DFT results

Q: What does r2SCAN+rVV10 give for InRhBa$_2$N (No. 123)?
A: The permittivity at 633 nm (ε1) is -6.1 and the permittivity at 633 nm (ε2) is 8.4.

Q: What does DFT-r2SCAN give for Ta3NiRu2 (Cmmm)?
A: The permittivity at 633 nm (ε1) is 6.7 and the permittivity at 633 nm (ε2) is 24.